MnN<sub>2</sub>Se<sub>2</sub> [C2/m, no. 12], spins parallel by rev-vdW-DF2 => density of states within about 0.4 eV of the Fermi level 0.267 states/eV per atom, spin polarisation near the Fermi level -38.68 %, largest spin moment on one atom 2.734 μB
Au3Ni5 [I-4m2], no spin by r2SCAN+rVV10 => volume 13 Å³/atom
CoCu<sub>2</sub> [P-3m1, no. 164] by LDA => net magnetic moment 0.5 μB/atom
Ti<sub>4</sub>InPbN<sub>2</sub> [P-6m2, no. 187], -3.6% biaxial strain in the (0001) plane by r2SCAN => volume 14 Å³/atom
MoPt<sub>5</sub>Cu<sub>4</sub> [P4/mmm, no. 123], -2% biaxial strain in the (001) plane by r2SCAN => strain normal to the (001) plane 2.930 %
Hf<sub>4</sub>Fe<sub>4</sub>Cu<sub>2</sub>Rh<sub>2</sub>AlIn<sub>3</sub> [Fmm2, no. 42], -1% biaxial strain in the (001) plane by HSE06 => density of states within about 0.4 eV of the Fermi level 0.249 states/eV per atom, spin polarisation near the Fermi level 11.55 %, largest spin moment on one atom 2.745 μB
In<sub>3</sub>TlAl<sub>2</sub>Sb<sub>6</sub> [Pmm2, no. 25] by r2SCAN+D3(BJ) (remark: doubtful: it includes the strain energy of another functional's geometry) => formation energy -0.1 eV/atom
Sc2Ag [I4/mmm] by r2SCAN => volume 22 Å³/atom
In<sub>3</sub>Ga<sub>3</sub>P<sub>5</sub>As [P3m1, no. 156], -2% uniaxial strain along [1-100] by r2SCAN => lattice constant a 3.986 Å, lattice constant c 19.92 Å, density 4.684 g/cm³, mean distance to the nearest neighbour 2.416 Å, shortest distance from P to its first shell of neighbours 2.350 Å, longest distance from P to its first shell of neighbours 2.554 Å
Sr<sub>3</sub>MnN<sub>3</sub> [P6<sub>3</sub>/m, no. 176], -1% biaxial strain in the (0001) plane by PBEsol => volume 18 Å³/atom
Ru<sub>9</sub>Rh [P-6m2, no. 187] by BLYP => density of states within about 0.2 eV of the Fermi level 0.854 states/eV per atom
PtS [P4<sub>2</sub>/m, no. 84], -2% biaxial strain in the (100) plane by GFN1-xTB (tight binding) => calculated band gap 0.4 eV; vs lab value: unstrained PtS (P42/mmc): optical gap = 0.8 eV (300 K, direct)
MgZnSSe [P6<sub>3</sub>mc, no. 186] by r2SCAN => onset of strong absorption (10 per μm) 3.714 eV, reflectance at 589 nm 17.05 %, refractive index at 589 nm 2.406, extinction coefficient at 589 nm 0.000, refractive index at 193 nm 2.691, extinction coefficient at 193 nm 1.515
Mg<sub>2</sub>ZrPbO<sub>6</sub> [R3, no. 146], on the lattice of Mg2ZrSnO6 by MACE-MPA-0 (machine-learned potential) => elastic constant C44 78.23 GPa, Poisson's ratio (Hill average) 0.299, longitudinal speed of sound in a polycrystal 6.532 km/s, transverse speed of sound in a polycrystal 3.495 km/s, elastic Debye temperature 510.4 K
CoSnO<sub>3</sub> [R-3, no. 148], -3% uniaxial strain along [0001] by r2SCAN => largest spin moment on one atom 2.690 μB, energy relative to the unstrained cell 6.037 meV/atom, uniaxial stress, positive in tension -5.353 GPa
C15 YCo<sub>2</sub>, -1.6% biaxial strain in the (111) plane by PBEsol => net magnetic moment 0.5 μB/atom; vs lab value: unstrained YCo2 (amorphous): saturation moment per atom = 1.07 μB (approximate, moment per Co atom)
Ga3Al5Sb7As [R3m] by GW (G0W0 from r2SCAN) => calculated band gap 1.0 eV
Ge<sub>3</sub>AsO<sub>4</sub>F<sub>3</sub> [R3, no. 146], at 2 GPa by r2SCAN => hole mass (harmonic mean over directions) 3.764 m_e
Sn<sub>3</sub>PdNi<sub>12</sub> [P4/mmm, no. 123] by MACE-MPA-0 (machine-learned potential) => elastic constant C44 103.8 GPa, Poisson's ratio (Hill average) 0.301, longitudinal speed of sound in a polycrystal 5.402 km/s, transverse speed of sound in a polycrystal 2.885 km/s, elastic Debye temperature 411.1 K
TiP<sub>2</sub>O<sub>6</sub>F<sub>2</sub> [P-3, no. 147] by r2SCAN+D3(BJ) (remark: doubtful) => mean electron effective mass 2.44 m_e
BaGaSiF [P4/nmm, no. 129] by HSE06 => density of states within about 0.2 eV of the Fermi level 0.082 states/eV per atom
Sc<sub>2</sub>Cd [I4/mmm, no. 139] by r2SCAN => density of states within about 0.2 eV of the Fermi level 1.419 states/eV per atom, mean Fermi velocity 2.619 10⁵ m/s
GaVO<sub>4</sub> [I4<sub>1</sub>/a, no. 88] by DD-RSH-CAM => calculated band gap 5.2 eV
YScInN<sub>3</sub> [Imm2, no. 44] by PET-OMAD-S+D3(BJ) (machine-learned potential) => volume 12 Å³/atom